Within r2SCAN, Ti4InSnC2 (space group P-6m2) (on the lattice of Ti4InAlC2) is found to have a resistivity at 300 K of 16.9 μΩ cm.

CuTa (space group P4/nmm) was studied in LDA (remark: without LO-TO splitting), where its highest zone-center phonon frequency equals 207 cm⁻¹.

Within r2SCAN, MgRhZn (space group Amm2) (+3% biaxial strain in the (100) plane, other dimensions held) is found to have a density of states within about 0.2 eV of the Fermi level of 0.253 states/eV per atom, an energy relative to the unstrained cell of 21.68 meV/atom and a mean in-plane stress, positive in tension of 7.320 GPa.

AlGa₂PSb₂ (space group Imm2) was studied in MGGAC, where its computed band gap equals 1.19 eV.